Computed values

Crystal	Space group	Case	Theory	Remark	Result
Ni(CH3N(CH3)CH2CHN(CH3)CH3)Cl2 adsorbed on the Al/Ni-terminated NiAl(110) surface	-	-	r²SCAN+rVV10//rev-vdW-DF2	the same calculation in rev-vdW-DF2 missed its lab check; some starts fell apart, so it may be short-lived	formation energy (reference states: Ni(s), CH4(g), NH3(g), HCl(g), H2(g)) 3.92 eV
surface step NH3* + O* → NH2* + OH* on an Ru(0001) slab carrying 5.9 preadsorbed O atoms per nm²	-	cell cross-section 1.02 nm^2	rev-vdW-DF2	-	breaking N-H bond distance at the TS 2.28 angstrom; H-O separation at the saddle point for the nascent bond 0.99 angstrom; magnitude of the imaginary frequency at the transition state in the rigid-slab approximation 129 cm^-1; net adsorbate charge at the transition state from Bader analysis -0.70 e; zero-point vibrational energy correction to the forward reaction barrier -0.10 eV
wurtzite BeO	P63mc	Li on Be's site, charge -1	DFT-r2SCAN	-	shortest Li–O distance around Li (×3) 1.80 angstrom; Li–O stretching force constant for the 3 nearest O neighbors 5.2 eV/Å²; Li–O distance (4th nearest O atom) 1.82 angstrom; Li–O stretching force constant for the 4th nearest O atom 4.5 eV/Å²
IrO2	P42/mnm	rutile-type structure, in tension along [100], other stresses relaxed	DFT-r2SCAN	-	E (small strain) 103 GPa
aqueous cleavage of the Si-O bond of Si(CH3)3-OSi(OH)3 (a cluster model of a silylated oxide or low-k film) by HF with HCl	-	adduct-free direct pathway, 1 M etchant as a preformed complex, 3 added explicit waters	r²SCAN-D4/SMD//B3LYP-D4	this method missed its lab check	ΔG‡ at 25 °C (maximum rise in G from the reactants or any prior minimum) 94.9 kJ mol⁻¹; log10 of the per-bond transition state theory rate in s⁻¹ at 25 °C with 1 M preformed etchant complex -3.8
beta-Si3N4	-	Nb on the Si site, N_defect = 1e20 cm^-3, charge state +1, free-carrier scattering omitted	HSE06 (partly with r²SCAN force constants) + T-matrix and Boltzmann transport	the same calculation in r2SCAN missed its lab check on dopants that give free carriers; the defect's scattering is probably a little low; this method makes the pure crystal's conductivity far too high	mean phonon-defect scattering rate at 2 THz (force-constant perturbation only) 0.86 ns⁻¹; mean phonon-defect scattering rate at 3 THz (force-constant perturbation only) 10 ns⁻¹; mean phonon-defect scattering rate at 4 THz (force-constant perturbation only) 16 ns⁻¹; mean phonon-defect scattering rate at 6 THz (force-constant perturbation only) 95 ns⁻¹; mean phonon-defect scattering rate at 8 THz (force-constant perturbation only) 97 ns⁻¹; mean phonon-defect scattering rate at 12 THz (force-constant perturbation only) 77 ns⁻¹
a-In–Ga–Zn–O with cation ratio In:Ga:Zn = 1:1:2	-	O atom (bonded to 2 In and 1 Ga; 3.43 Å from the defect) at an O vacancy (charge +2; the missing O was bonded to 1 In, 1 Ga and 2 Zn; nearest metals Zn at 1.7 Å, In at 2.3 Å, Ga at 2.5 Å, Zn at 3.1 Å and Zn at 3.3 Å)	DFT-r2SCAN	not checked against measurements; a learned potential made the glass; includes a lasting rearrangement of the glass; without the cell's charged background, about 0.2 eV higher per unit of positive charge; with the core hole its sign may differ	initial-state ΔBE(O 1s) vs. the O mean in the defect-free film 0.67 eV; initial-state oxygen 1s core-electron binding energy minus that of the same atom without the defect 0.13 eV
α-cristobalite SiO2(101) surface with 4.9 single silanol groups/nm²	-	reaction O-SiH(NMe2)2* + NH2 → O-Si(NMe2)2* + NH3 (hydrogen abstraction by a radical; following O-H* + SiH(NMe2)3 → O-SiH(NMe2)2* + HNMe2; the grafted Si is bonded to one O of the surface), slab area 1.63 nm² per cell	HSE06-D3(BJ)//r²SCAN+rVV10 with a ωB97M-V cluster correction	not checked against measurements	reaction energy with reactants and products at infinite separation -0.59 eV; ΔE_rxn from separated reactants to products still adsorbed on the surface -1.13 eV; energy required to desorb the gaseous product 0.54 eV